Computed values

compound; space group; method; result
AlGa3TiO8; #8; r²SCAN; total (electronic + ionic) dielectric constant 27
HfCl2IBr; #7; rVV10; bulk elastic modulus 14 GPa
Mo3Ag2Cu3; #38; PET-MAD-S 1.6 (machine-learned potential); volume per atom 15 Å³ per atom
PtSeS; #10; rev-vdW-DF2; calculated bandgap 0.3 eV